Computed values

According to r²SCAN with the gap of G0W0@r²SCAN, with independent particles, SrTiN2 (space group P4/nmm) (gap: G0W0, wavelength: 633, pitch: 285, height: 316) has a film n at 633 nm of 2.85 and a k (film, λ = 633 nm) of 0.00.
According to r²SCAN with the gap of G0W0@r²SCAN, with independent particles, NaPb2BiO6 (space group R3) (gap: G0W0, wavelength: 633, pitch: 285, height: 316) has a film n at 633 nm of 2.97 and a k (film, λ = 633 nm) of 0.00.